- Ti4Ir3 (space group P-1): r²SCAN magnetization M 0.00 Bohr magnetons per atom